With PBEsol+DMFT, we obtain for Sn3NbS8 in P-3m1, trigonal a highest long-lived on-site d-electron moment in the paramagnetic (PM) phase of 0.379 Bohr magnetons, a maximum instantaneous local moment of a d shell of 1.663 Bohr magnetons and a quasiparticle mass renormalisation of 1.213. Calculations on Ag2HgGeSe3Te in Cm with r²SCAN+SOC yield a formation energy from the elements of -0.2 eV/atom. Calculations on InAg2Hf in P2/m, monoclinic with PET-OMat-S (machine-learned potential) yield a minimum optical phonon frequency ω_min at the Γ point (imaginary modes negative) of 30.56 cm^-1. With MS2, we obtain for Cu4PtRuMg2 in I4/mmm, tetragonal a magnetization M of 0.1 μB/atom. With rev-vdW-DF2, we obtain for Mo3S5Te in Cm, monoclinic a formation energy from the elements of -0.9 eV/atom. With PBEsol+D3, we obtain for CaBa3H4N4 in I4mm, tetragonal (remark: doubtful: the cell and its end members may not have kept one structure) an energy of mixing ΔE_mix (reference states: BaHN and CaHN, both in space group I4mm) of 45.60 meV atom⁻¹. Calculations on IrRbTe2 in P6_3/mmc, hexagonal with PBEsol (remark: without LO-TO splitting) yield a highest optical phonon frequency at Γ of 180 cm^-1. Calculations on cesium lead tribromide (CsPbBr3) in R-3c, rhombohedral with ωB97X yield a calculated lowest direct bandgap of 6.660 eV. Calculations on ZnHgMg2Te4 in Pmm2, orthorhombic (+0.8% biaxial strain in the (100) plane) with r2SCAN yield an atomic volume of 33 Å3/atom. Calculations on PtRuO4 in Cmmm, orthorhombic (-1.2% biaxial strain in the (001) plane) with PBEsol (remark: without LO-TO splitting) yield a highest optical phonon frequency at Γ of 754 cm^-1. Calculations on magnesium telluride (MgTe) in P4_2/mnm, tetragonal with PBEsol (remark: without LO-TO splitting) yield a highest optical phonon frequency at Γ of 273 cm^-1. Calculations on LiSrRhF6 in P312 with r²SCAN+SOC yield an atomic volume of 14 Å3/atom. With r²SCAN50, we obtain for Pb2ZrSrO7 in C2, monoclinic a calculated lowest direct bandgap of 4.994 eV. Calculations on Mg2SrCs2S4 in C2/m, monoclinic with r²SCAN+D3(BJ)-ATM yield an atomic volume of 29 Å3/atom. With HSE06, we obtain for PtV5 in Cmmm, orthorhombic an atomic volume of 13 Å3/atom. Calculations on InPt4Ba in F-43m, cubic with PET-OMat-S (machine-learned potential) yield an atomic volume of 20 Å3/atom. With r2SCAN, we obtain for Cu4AuZr in F-43m, cubic an a-axis length of 6.920 Å, a D_calc of 10.87 g/cc and an average nearest-neighbor distance of 2.582 Å. With HSE06, we obtain for ZnCdMgO3 in Imm2, orthorhombic (remark: doubtful: it includes the strain energy of another functional's geometry) a formation energy from the elements of -1.7 eV/atom. Calculations on AlB3P2As2 in P3m1, trigonal with revTPSS yield an average DOS within approximately ±0.2 eV of the Fermi level of 0.151 states/eV per atom. Calculations on NaAsS2 in R-3m, rhombohedral with vdW-DF-cx (remark: without LO-TO splitting) yield a highest optical phonon frequency at Γ of 284 cm^-1. With PET-MAD-S 1.6 (machine-learned potential), we obtain for NbWC in P4/nmm a single-crystal elastic constant C44 of 114.0 GPa, a Poisson's ratio ν_H in the Hill approximation of 0.293, an aggregate compressional wave velocity V_P of 6.084 km/s, an aggregate shear-wave velocity V_S of 3.293 km/s and a Debye temperature (elastic) of 464.5 K. Calculations on CuIrZr in Cmcm, orthorhombic (at 5 GPa) with PBEsol yield an average DOS within approximately ±0.2 eV of the Fermi level of 0.572 states/eV per atom. Calculations on Pb4SSe2Te in R3m, rhombohedral (at 4 GPa) with r2SCAN yield a calculated bandgap of 0.6 eV. Calculations on SrO4Br2 in Ccce, orthorhombic with HSE06+D3 yield a calculated bandgap of 3.5 eV. Calculations on VAgMgO4 in I-4, tetragonal with HSE06 yield a calculated lowest direct bandgap of 4.047 eV and a direction-averaged hole mass m_h (harmonic mean) of 2.076 m₀. Calculations on Ti2GaS in R3m with SevenNet-l3i5 (machine-learned potential) yield an arithmetic mean of the Voigt and Reuss shear moduli of 39.82 GPa, a Hill Young's modulus E_H of 107.6 GPa, a single-crystal elastic constant C11 of 165.5 GPa, a single-crystal elastic constant C12 of 102.5 GPa, a single-crystal elastic constant C13 of 102.5 GPa and a single-crystal elastic constant C33 of 142.6 GPa. With HISS, we obtain for ZnMg3Cd2S6 in P1, triclinic (remark: doubtful: it includes the strain energy of another functional's geometry) an energy of mixing ΔE_mix (reference states: CdZn2S3 and CdMg2S3, both in space group Cc) of 3.054 meV atom⁻¹. Calculations on CdAu3Y4 in P4/mmm, tetragonal with r²SCAN+SOC yield an atomic volume of 24 Å3/atom. Calculations on Pd3Nb3Ti3ZrHf2 in Cmm2, orthorhombic with PET-OMat-S (machine-learned potential) yield a bulk modulus of 138 GPa. With r²SCAN+SOC, we obtain for AuNi4Sc in F-43m, cubic an average DOS within approximately ±0.2 eV of the Fermi level of 0.943 states/eV per atom. With EV93, we obtain for AlInLi2Se4 in I-4, tetragonal a mean clamped-ion dielectric constant of 4.943, a static refractive index n(0) averaged over directions of 2.223 and a birefringence Δn (n_e − n_o) of 0.065. Calculations on GaMg2La3 in P-3m1, trigonal (on the lattice of La3In2Ga) with PET-MAD-S 1.6 (machine-learned potential) (remark: without LO-TO splitting) yield a highest optical phonon frequency at Γ of 207 cm^-1.